Computed values

Cu2HfIn in Fm-3m by PBEsol (remark: not checked against measurements) → electron-phonon coupling constant λ 0.290, transport electron-phonon coupling constant λtr 0.336, ω_log 11.7 meV
L12 HfRh3 by r²SCAN + SOC (remark: not checked against measurements) → electron-phonon coupling constant λ 0.379, transport electron-phonon coupling constant λtr 0.375, ω_log 17.7 meV
B20 PtAl in P213 by r2SCAN (remark: not checked against measurements) → electron-phonon coupling constant λ 0.141, transport electron-phonon coupling constant λtr 0.145, ω_log 14.3 meV
ZrAu3 in Pmmn, a < b setting by r2SCAN (remark: not checked against measurements) → electron-phonon coupling constant λ 0.465, electron–phonon transport coupling parameter λtr for current along a 0.458, λtr along the b axis 0.518, λtr,c 0.513, ω_log 9.23 meV
CaPt5 in P6/mmm by RPBE (remark: not checked against measurements) → electron-phonon coupling constant λ 0.359, electron–phonon transport coupling parameter λtr for current along a 0.397, λtr,c 0.385, ω_log 9.43 meV
SrNi3Ge2 in P6_3/mmc by PBEsol (remark: not checked against measurements) → electron-phonon coupling constant λ 0.282, electron–phonon transport coupling parameter λtr for current along a 0.291, λtr,c 0.304, ω_log 12.2 meV
body-centered tetragonal In by r²SCAN + SOC (remark: not checked against measurements) → electron-phonon coupling constant λ 1.19, electron–phonon transport coupling parameter λtr for current along a 0.981, λtr,c 1.13, ω_log 4.83 meV; vs expt.: electron–phonon coupling constant 0.85 (point-contact (transport-like) lambda, free-electron model, point-contact spectroscopy)
Laves phase Mg2Cu3Si by r2SCAN (remark: not checked against measurements) → electron-phonon coupling constant λ 0.198, electron–phonon transport coupling parameter λtr for current along a 0.197, λtr,c 0.185, ω_log 23.6 meV
NbRh3 in P6_3/mmc by r2SCAN (remark: not checked against measurements) → electron-phonon coupling constant λ 0.292, electron–phonon transport coupling parameter λtr for current along a 0.282, λtr,c 0.297, ω_log 21.2 meV
Ta2AlC MAX phase by PBEsol (remark: not checked against measurements) → electron-phonon coupling constant λ 0.307, electron–phonon transport coupling parameter λtr for current along a 0.315, λtr,c 0.301, ω_log 21.8 meV
YCo2Si2 in I4/mmm by r²SCAN + SOC (remark: not checked against measurements) → electron-phonon coupling constant λ 0.172, electron–phonon transport coupling parameter λtr for current along a 0.190, λtr,c 0.196, ω_log 26.8 meV
Ta2Si in I4/mcm by r²SCAN + SOC (remark: not checked against measurements) → electron-phonon coupling constant λ 0.301, electron–phonon transport coupling parameter λtr for current along a 0.318, λtr,c 0.321, ω_log 16.1 meV
antifluorite Rh2P by PBEsol (remark: not checked against measurements) → electron-phonon coupling constant λ 0.178, transport electron-phonon coupling constant λtr 0.166, ω_log 20.0 meV
YNi2Ge2 in I4/mmm by PBEsol (remark: not checked against measurements) → electron-phonon coupling constant λ 0.438, electron–phonon transport coupling parameter λtr for current along a 0.517, λtr,c 0.427, ω_log 12.7 meV
L12 PdCu3 in Pm-3m by RPBE (remark: not checked against measurements) → electron-phonon coupling constant λ 0.139, transport electron-phonon coupling constant λtr 0.136, ω_log 14.9 meV
L12 MgAg3 in Pm-3m by PBEsol (remark: not checked against measurements) → electron-phonon coupling constant λ 0.181, transport electron-phonon coupling constant λtr 0.193, ω_log 13.0 meV
Al5W in P6_322 by PBEsol (remark: not checked against measurements) → electron-phonon coupling constant λ 0.165, electron–phonon transport coupling parameter λtr for current along a 0.160, λtr,c 0.178, ω_log 25.0 meV
LiPt in P-6m2 by r2SCAN (remark: not checked against measurements) → electron-phonon coupling constant λ 0.210, electron–phonon transport coupling parameter λtr for current along a 0.210, λtr,c 0.125, ω_log 15.4 meV
MnP-type NiSi by r2SCAN (remark: not checked against measurements) → electron-phonon coupling constant λ 0.228, electron–phonon transport coupling parameter λtr for current along a 0.284, λtr along the b axis 0.285, λtr,c 0.223, ω_log 24.1 meV
L12 TaIr3 in Pm-3m by r2SCAN (remark: not checked against measurements) → electron-phonon coupling constant λ 0.208, transport electron-phonon coupling constant λtr 0.201, ω_log 18.6 meV
SrAg2Si2 in I4/mmm by RPBE (remark: not checked against measurements) → electron-phonon coupling constant λ 0.266, electron–phonon transport coupling parameter λtr for current along a 0.275, λtr,c 0.253, ω_log 17.3 meV
Heusler Cu2TiAl by r2SCAN (remark: not checked against measurements) → electron-phonon coupling constant λ 0.283, transport electron-phonon coupling constant λtr 0.332, ω_log 16.8 meV
epsilon-NiIn by PBEsol (remark: not checked against measurements) → electron-phonon coupling constant λ 0.177, electron–phonon transport coupling parameter λtr for current along a 0.192, λtr,c 0.182, ω_log 15.2 meV
CuBe2 in Fd-3m by RPBE (remark: not checked against measurements) → electron-phonon coupling constant λ 0.182, transport electron-phonon coupling constant λtr 0.196, ω_log 36.1 meV